First-principles data

wurtzite ZnO (space group P63mc), Cu on Zn's site next to S on O's site, charge +1, spin 1, about Cs symmetry, nucleus: Zn with 3 O at 1.94 to 1.95 Å and 1 S at 2.29 Å, 3.72 Å from the atom with the most spin, mean of 2 alike
functional: DD-PBE0 on HSE06 geometries
remark: the isotropic part lacks core polarization
isotropic part of the zinc-67 hyperfine coupling: -3.23 MHz
b(⁶⁷Zn) (hyperfine convention A∥ = a + 2b): -0.53 MHz